Simulation summary

At the r2SCAN+rVV10 level, C4H5N2O3P [P21/c, No. 14] shows an electron effective mass along a direction 23° from [001] of 2.5 mₑ, an electron eff. mass (23° off the (100) normal) of 3.5 mₑ and an effective mass of electrons along the crystallographic b axis of 6.7 mₑ.
At the r²SCAN level, MoAgNaO4 [Pnma, No. 62] shows an effective mass of electrons along the crystallographic b axis of 0.69 mₑ, an effective electron mass in the a direction of 0.84 mₑ and a m_e* along c of 1.3 mₑ.
At the r2SCAN+rVV10 level, SnLiKS2 [C2/m, No. 12] shows an effective mass of electrons along the crystallographic b axis of 0.20 mₑ, a m_e* (3° from [10−1]) of 0.48 mₑ and an electron mass 24° off the ab-plane normal of 0.65 mₑ.
At the r2SCAN+U+rVV10 level, KCuVBr5 [C2/c] shows an effective mass of electrons along the crystallographic b axis of 1.7 mₑ, a m_e* (9° from [101]) of 3.5 mₑ and a m_e* (16° from [10−1]) of 6.2 mₑ.
According to r2SCAN+rVV10, RhCuAg2Cl6 [P1, No. 1] has a m_e* (24° from [111]) of 0.63 mₑ, an effective mass of electrons at an angle of 11° to the crystallographic b axis of 1.5 mₑ and a m_e* (16° from [1−1−1]) of 9.1 mₑ.
At the r2SCAN+rVV10 level, NbAg2RbCl8 [P-1, No. 2] shows an electron eff. mass (5° off the (100) normal) of 0.81 mₑ, an electron effective mass along a direction 17° from [001] of 1.7 mₑ and an electron effective mass at 19° from the normal to the ac plane of 5.8 mₑ.
At the r2SCAN+U level, WCrMg2O6 [P1, No. 1] shows a m_e* (20° from [01−1]) of 1.5 mₑ, a m_e* (22° from [1−1−1]) of 8.1 mₑ and an electron eff. mass (22° off the (100) normal) of 12 mₑ.
At the r2SCAN+rVV10 level, C7H12ClNO3S [P-1] shows an effective mass m_n* for electrons 8° away from the a axis of 9.8 mₑ and an electron effective mass at 22° from the normal to the ac plane of 35 mₑ.
At the r2SCAN+U level, LiVO2 [C2/m] shows an electron eff. mass (3° off the (100) normal) of 2.1 mₑ, an effective mass of electrons along the crystallographic b axis of 3.6 mₑ and an electron effective mass along a direction 3° from [001] of 5.0 mₑ.
At the r2SCAN+U level, CrFeTl2F6 [I4/mmm, No. 139] shows an effective mass of electrons in the (001) plane of 0.41 mₑ and a m_e* along c of 0.75 mₑ.
According to r2SCAN+rVV10, PrLaH2Cl4 [P-6m2, No. 187] has an effective mass of electrons in the (001) plane of 3.2 mₑ.
At the r2SCAN+U+rVV10 level, Fe2MnI8 [C2/m, No. 12] shows an effective mass of electrons along the crystallographic b axis of 2.3 mₑ, a m_e* along c of 7.2 mₑ and an electron effective mass m* parallel to the reciprocal axis a* of 13 mₑ.
According to r2SCAN+rVV10, Ag2EuSiSe4 [I222, No. 23] has an effective mass of electrons along the crystallographic b axis of 0.15 mₑ, an effective electron mass in the a direction of 0.27 mₑ and a m_e* along c of 0.40 mₑ.
At the r2SCAN+rVV10 level, C9H12N4S2 [Fdd2] shows a m_e* along c of 1.6 mₑ, an effective electron mass in the a direction of 2.4 mₑ and an effective mass of electrons along the crystallographic b axis of 40 mₑ.
At the r2SCAN+U level, V2CaO4 [R3m, No. 160] shows an effective mass of electrons in the (001) plane of 37 mₑ and a m_e* along c of 12 mₑ.
At the r²SCAN level, RbPdH [Cmcm] shows an effective electron mass in the a direction of 0.38 mₑ, an effective mass of electrons along the crystallographic b axis of 0.66 mₑ and a m_e* along c of 0.99 mₑ.
At the r2SCAN+U level, CoAs2O6 [P-31m] shows an effective mass of electrons in the (001) plane of 0.34 mₑ and a m_e* along c of 0.44 mₑ.
According to r²SCAN, CuBF5 [P4/n, No. 85] has an effective mass of electrons in the (001) plane of 9.4 mₑ and a m_e* along c of 14 mₑ.
According to r2SCAN+U, CrSbO5 [C2/c] has an effective mass of electrons along the crystallographic b axis of 3.0 mₑ, an effective mass m_n* for electrons 8° away from the a axis of 4.0 mₑ and an electron mass 8° off the ab-plane normal of 9.0 mₑ.
At the r2SCAN+rVV10 level, In3CuP2Te2 [P-4m2, No. 115] shows an effective mass of electrons in the (001) plane of 0.059 mₑ and a m_e* along c of 0.068 mₑ.
At the r²SCAN level, KLiInF5 [C2/c] shows an electron effective mass along a direction 3° from [001] of 0.63 mₑ, an electron eff. mass (3° off the (100) normal) of 0.74 mₑ and an effective mass of electrons along the crystallographic b axis of 0.75 mₑ.
At the r2SCAN+rVV10 level, YCeK2S4 [P2/m, No. 10] shows an electron eff. mass (5° off the (100) normal) of 0.76 mₑ, an effective mass of electrons along the crystallographic b axis of 0.79 mₑ and an electron effective mass along a direction 5° from [001] of 0.87 mₑ.
According to r2SCAN+rVV10, Ba3As2S8 [P21/c, No. 14] has an electron mass 2° off the ab-plane normal of 0.52 mₑ, an effective mass of electrons along the crystallographic b axis of 0.68 mₑ and an effective mass m_n* for electrons 2° away from the a axis of 1.3 mₑ.
According to r²SCAN, ZnAgLi2F6 [P1, No. 1] has an effective mass m_n* for electrons 7° away from the a axis of 11 mₑ.